cyclo[C(C)CCCCHCH]_ad → CC(C)CHCHCC_ad on the (10-15) surface of Ru / RPBE//rev-vdW-DF2 / activation barrier relative to the adsorbed reactant 0.70 eV
Zn–Br bond cleavage in adsorbed ZnBr on Mo(110), leaving Zn* and Br* / optB88-vdW//rev-vdW-DF2 (remark: the same calculation in rev-vdW-DF2 missed its lab check) / activation barrier relative to the adsorbed reactant 0.05 eV